| crystal | functional | remark | Cahill-Pohl minimum thermal conductivity at 300 K [W/(m K)] | Cahill-Pohl minimum thermal conductivity at high temperature [W/(m K)] | longitudinal speed of sound [km/s] | transverse speed of sound [km/s] |
|---|---|---|---|---|---|---|
| amorphous La47Al28Hf25 oxide | r2SCAN+rVV10 | a learned potential made the glass | 0.82 | 0.90 | 4.73 | 2.44 |
| a-Ti0.73Bi0.27O1.87 | r2SCAN+rVV10 | a learned potential made the glass | 0.89 | 0.98 | 4.66 | 2.49 |
| amorphous Ta56Ga30Hf14 oxide | r2SCAN+rVV10 | a learned potential made the glass | 0.79 | 0.85 | 4.11 | 2.30 |
| a-Se-Sb (40 at.% Sb, balance Se) | r2SCAN+rVV10 | a learned potential made the glass; its conductivities tend to be high | 0.26 | 0.26 | 2.22 | 1.17 |
| a-Se0.61As0.25Sb0.14 | r2SCAN+rVV10 | a learned potential made the glass; its conductivities tend to be high | 0.25 | 0.26 | 2.16 | 1.13 |
| a-Hf0.54Ti0.46Ox | r2SCAN+rVV10 | a learned potential made the glass | 0.99 | 1.1 | 5.14 | 2.64 |
| a-Al0.79Ti0.14La0.07Ox | r2SCAN+rVV10 | a learned potential made the glass | 1.3 | 1.7 | 7.41 | 3.95 |
| amorphous aluminum hafnium lanthanum oxynitride (Al0.67Hf0.17La0.16O0.76N0.55) | r2SCAN+rVV10 | a learned potential made the glass | 1.1 | 1.3 | 6.18 | 3.28 |
| a-Si0.61Zr0.21Ge0.18Ox | r2SCAN+rVV10 | a learned potential made the glass | 0.90 | 0.99 | 4.77 | 2.86 |
| a-Se0.47Ge0.21In0.2P0.12 | r2SCAN+rVV10 | a learned potential made the glass; its conductivities tend to be high | 0.38 | 0.39 | 3.00 | 1.64 |
| a-Zr0.54Ta0.27Hf0.19O2.13 | r2SCAN+rVV10 | a learned potential made the glass | 0.97 | 1.1 | 5.15 | 2.68 |
| a-TeO2-Li2O-Nb2O5 (molar ratio 80:5:15) | r2SCAN+rVV10 | a learned potential made the glass | 0.61 | 0.64 | 3.29 | 1.88 |
| a-Si₂₈.₅Ca₁₄.₇O₂₇.₃N₂₉.₆ | r2SCAN+rVV10 | a learned potential made the glass | 1.2 | 1.5 | 7.09 | 3.99 |
| an amorphous solid of 57.7% PbO, 19.4% Bi2O3, 22.9% SiO2 by moles | r2SCAN+rVV10 | a learned potential made the glass; the cells have voids | 0.37 | 0.38 | 2.35 | 1.26 |
| a-Al0.57Bi0.43Ox | r2SCAN+rVV10 | a learned potential made the glass | 0.78 | 0.84 | 4.14 | 2.31 |
| a-C-Si (17 at.% Si, balance C, 2.318 g/cc) | r2SCAN+rVV10 | a learned potential made the glass | 1.6 | 2.7 | 10.7 | 6.23 |
| amorphous zirconium aluminum oxynitride (Zr0.9Al0.1O1.3N0.433) | r2SCAN+rVV10 | a learned potential made the glass | 1.1 | 1.3 | 6.24 | 3.27 |
| a-S0.85As0.09Se0.06 | r2SCAN+rVV10 | a learned potential made the glass; its conductivities tend to be high | 0.30 | 0.31 | 2.41 | 1.30 |
| a-S0.5Sb0.23Ag0.2Se0.07 | r2SCAN+rVV10 | a learned potential made the glass; its conductivities tend to be high | 0.38 | 0.39 | 2.93 | 1.46 |
| a-Zn0.66Hf0.17Sn0.17O1.34 | r2SCAN+rVV10 | a learned potential made the glass | 0.98 | 1.1 | 5.25 | 2.61 |
| amorphous silicon calcium oxynitride (Si0.92Ca0.08O1.213N0.472) | r2SCAN+rVV10 | a learned potential made the glass | 1.2 | 1.4 | 6.79 | 4.01 |
| a-Ti0.48Ta0.25Ge0.2Nb0.07O2.16 | r2SCAN+rVV10 | a learned potential made the glass | 0.93 | 1.0 | 4.80 | 2.66 |
| a-Si-N (35 at.% N, balance Si, 2.403 g/cc) | r2SCAN+rVV10 | a learned potential made the glass | 1.2 | 1.6 | 8.23 | 5.02 |
| a-Si0.7B0.25Zr0.05O1.88 | r2SCAN+rVV10 | a learned potential made the glass | 0.94 | 1.0 | 5.11 | 3.04 |